Computed values

- La2Ag5Zn5 (space group Pmmm, no. 47): r²SCAN number of electrons in occupied 5d states per La atom 2.7, centroid of the occupied La 5d PDOS (E_F = 0) -2.00 eV, number of electrons in occupied 4f states per La atom 0.1, centroid of the occupied La 4f PDOS (E_F = 0) -2.20 eV, number of electrons in occupied 4d states per Ag atom 9.8, centroid of the occupied Ag 4d PDOS (E_F = 0) -5.23 eV
- CrAu8In2 (space group Immm, no. 71): r²SCAN number of electrons in occupied 3d states per Cr atom 5.0, centroid of the occupied Cr 3d PDOS (E_F = 0) -1.51 eV, number of electrons in occupied 5d states per Au atom 9.7, centroid of the occupied Au 5d PDOS (E_F = 0) -4.57 eV, number of electrons in occupied 5s states per In atom 1.3, centroid of the occupied In 5s PDOS (E_F = 0) -6.22 eV
- BaCa2LaIn4 (space group R-3m, no. 166): r²SCAN number of electrons in occupied 5p states per Ba atom 5.9, centroid of the occupied Ba 5p PDOS (E_F = 0) -13.82 eV, number of electrons in occupied 5d states per La atom 2.3, centroid of the occupied La 5d PDOS (E_F = 0) -2.07 eV, number of electrons in occupied 4f states per La atom 0.2, centroid of the occupied La 4f PDOS (E_F = 0) -0.85 eV
- Y3Pt4Ga2 (space group C2/m, no. 12): r²SCAN number of electrons in occupied 4p states per Ga atom 2.4, centroid of the occupied Ga 4p PDOS (E_F = 0) -3.39 eV
- AgTe2S (space group Cm): r2SCAN+rVV10 number of electrons in occupied 4d states per Ag atom 9.7, centroid of the occupied Ag 4d PDOS (E_F = 0) -4.37 eV, number of electrons in occupied 5s states per Te atom 1.9, centroid of the occupied Te 5s PDOS (E_F = 0) -11.34 eV, number of electrons in occupied 5p states per Te atom 4.0, centroid of the occupied Te 5p PDOS (E_F = 0) -3.21 eV
- Ag3Sb2F18 (space group P21/c, no. 14): r2SCAN+rVV10 number of electrons in occupied 4d states per Ag atom 9.0, silver 4d band centre (filled states only, valence band top at zero) -2.81 eV, number of electrons in occupied 5s states per Sb atom 0.6, antimony 5s band centre (filled states only, valence band top at zero) -7.93 eV, number of electrons in occupied 5p states per Sb atom 0.8, antimony 5p band centre (filled states only, valence band top at zero) -4.51 eV
- Zr5AgIn3 (space group P63/mcm, no. 193): r²SCAN number of electrons in occupied 4d states per Zr atom 3.1, centroid of the occupied Zr 4d PDOS (E_F = 0) -1.31 eV, number of electrons in occupied 4d states per Ag atom 9.8, centroid of the occupied Ag 4d PDOS (E_F = 0) -4.82 eV, number of electrons in occupied 5s states per In atom 1.2, centroid of the occupied In 5s PDOS (E_F = 0) -5.79 eV
- La6Ge2Bi3Te (space group C2/m, no. 12): r2SCAN+rVV10 number of electrons in occupied 5d states per La atom 2.0, number of electrons in occupied 4f states per La atom 0.1, centroid of the occupied La 4f PDOS (E_F = 0) -0.93 eV, number of electrons in occupied 4s states per Ge atom 1.4, centroid of the occupied Ge 4s PDOS (E_F = 0) -7.02 eV, number of electrons in occupied 4p states per Ge atom 3.1
- YTa2Ru3 (space group P4/mmm, no. 123): r²SCAN number of electrons in occupied 4d states per Y atom 2.1, centroid of the occupied Y 4d PDOS (E_F = 0) -2.16 eV, number of electrons in occupied 5d states per Ta atom 3.7, centroid of the occupied Ta 5d PDOS (E_F = 0) -3.64 eV, number of electrons in occupied 4d states per Ru atom 7.3, centroid of the occupied Ru 4d PDOS (E_F = 0) -3.07 eV
- K2PaWO6 (space group Fm-3m, no. 225): r²SCAN number of electrons in occupied 5d states per W atom 3.2, centroid of the occupied W 5d PDOS (E_F = 0) -6.04 eV, number of electrons in occupied 2p states per O atom 4.8, centroid of the occupied O 2p PDOS (E_F = 0) -5.11 eV
- LaPd4Ag2 (space group I4/mmm, no. 139): r²SCAN number of electrons in occupied 5d states per La atom 1.9, centroid of the occupied La 5d PDOS (E_F = 0) -2.87 eV, number of electrons in occupied 4f states per La atom 0.2, centroid of the occupied La 4f PDOS (E_F = 0) -2.24 eV, number of electrons in occupied 4d states per Pd atom 9.4, centroid of the occupied Pd 4d PDOS (E_F = 0) -2.45 eV
- SrMgPtAg (space group R3m): r²SCAN number of electrons in occupied 5d states per Pt atom 9.5, centroid of the occupied Pt 5d PDOS (E_F = 0) -2.72 eV, number of electrons in occupied 4d states per Ag atom 9.9, centroid of the occupied Ag 4d PDOS (E_F = 0) -5.19 eV